Computed values

[DFT-r2SCAN] BiTeO4 [C2/c]: unscreened plasma energy of the conduction electrons = 2.46 eV, smallest eigenvalue of the unscreened plasma frequency tensor = 1.28 eV, energy of the lowest-lying plasmon = 1.59 eV, width of the transparent region above the plasmon frequency = 1.07 eV, solar absorptance of an opaque sample = 73 %, visible light transmission (VLT) through a 10 nm film = 83 %